First-principles data

compound & symmetry & case & method & remark & surface energy [J/m2] \\
\hline
Fe$_2$Pd$_6$Ag(001) surface & C2/m & 7.6 Å film & PET-OMat-S (machine-learned potential) & - & 1.73 \\
Sc$_3$Pt$_2$Ag$_3$(10$\bar{1}$0) surface & P$\bar{6}$2m & 6.3 Å film & r2SCAN meta-GGA & - & 1.80 \\
cubic ZrPt$_3$(111) surface & - & 6.9 Å film & r²SCAN+D3(BJ) & - & 2.43 \\
CrSi2 & Fddd & (001) surface, 10.5 Å film & DFT (PBEsol) & - & 1.97 \\
Ti$_3$MoSi$_4$(110) surface & Cmc2$_1$ & 11.7 Å film & r²SCAN+SOC & doubtful: it includes the strain energy of another functional's geometry & 2.14 \\
PbTe(11$\bar{2}$0) surface & P6$_3$/mmc & 6.7 Å film & DFT (PBEsol) & - & 0.46 \\
MgC$_2$(100) surface & P4$_2$/mnm & 3.9 Å film & r²SCAN+rVV10 & - & 1.21 \\
YCuOSe(100) surface & P4/nmm & 7.7 Å film & DFT (PBEsol) & - & 0.93 \\
Ca3Ir2Zn3 & Cmcm & (001) surface, 14.8 Å film & r2SCAN meta-GGA & - & 0.87 \\
Ti$_2$TaIr(110) surface & P4/mmm & 6.5 Å film & WC & doubtful: it includes the strain energy of another functional's geometry & 2.45 \\
TaNbPd & P4/nmm & (100) surface, 6.5 Å film & SCAN+rVV10 & doubtful: it includes the strain energy of another functional's geometry & 2.99 \\
YAg2Al & Fm-3m & (110) surface, 11.9 Å film & HSE06 hybrid DFT & doubtful: it includes the strain energy of another functional's geometry & 1.16 \\
ScNi$_2$Al$_2$(100) surface & P4/nmm & 7.6 Å film & r²SCAN-L & doubtful: it includes the strain energy of another functional's geometry & 1.58 \\
Rb$_2$TcBr$_2$I$_4$(001) surface & C2/m & 12.6 Å film & HISS & doubtful: it includes the strain energy of another functional's geometry & 0.05 \\
V3Cu & Cmmm & (010) surface, 3.9 Å film & r2SCAN meta-GGA & - & 2.38 \\
BaYPt$_2$(110) surface & P4/mmm & 10.1 Å film & HSE12 & doubtful: it includes the strain energy of another functional's geometry & 0.69 \\
Mn$_2$CoAl(110) surface & P4mm & 6.0 Å film & SevenNet-l3i5 (machine-learned potential) & - & 1.78 \\
CdZn4S5 & Imm2 & (100) surface, 5.8 Å film & DFT-LDA & doubtful: it includes the strain energy of another functional's geometry & 0.73 \\
MgSnPAs & Cc & (010) surface, 4.2 Å film & optPBE-vdW & doubtful: it includes the strain energy of another functional's geometry & 0.64 \\
CoPd$_3$(110) surface & P4/mmm & 7.6 Å film & EAM (force field) & - & 1.71 \\
SrAg$_2$Te$_2$(10$\bar{1}$1) surface & P$\bar{3}$m1 & 14.2 Å film & DFT (PBEsol) & - & 0.21 \\
Fe$_2$Pt$_2$Ni$_5$(100) surface & C2/m & 12.0 Å film & EAM (force field) & - & 2.44 \\
TiPt$_5$(100) surface & Cmmm & 7.7 Å film & MEAM (force field) & - & 2.64 \\
Ca$_2$PtAu(010) surface & Amm2 & 3.9 Å film & MS-PBEl & doubtful: it includes the strain energy of another functional's geometry & 0.80 \\
Pd$_8$CuGe$_2$(001) surface & Immm & 17.2 Å film & DFT (PBEsol) & - & 1.67 \\
Zr$_2$VFe$_3$(10$\bar{1}$0) surface & P6$_3$/mmc & 13.0 Å film & r2SCAN meta-GGA & doubtful & 2.25 \\
NiAgCu2Al6 & P3m1 & (11-20) surface, 8.3 Å film & PET-OMat-S (machine-learned potential) & - & 1.07 \\
Ir$_3$CuAl$_4$(110) surface & P4/mmm & 10.5 Å film & DFT (PBEsol) & - & 1.93 \\
InSbSe2 & R-3m & (11-20) surface, 18.7 Å film & r²SCAN+rVV10+SOC & doubtful: it includes the strain energy of another functional's geometry & 0.44 \\
MgHfPt$_2$Sb$_2$(110) surface & I$\bar{4}$2d & 6.7 Å film & HISS & doubtful: it includes the strain energy of another functional's geometry & 1.45 \\
NaHS & R3m & (11-20) surface, 15.5 Å film & DFT (PBEsol) & - & 0.27 \\
Ru$_2$Rh$_2$Co$_3$(11$\bar{2}$0) surface & R3m & 5.2 Å film & PET-OMat-S (machine-learned potential) & - & 2.43 \\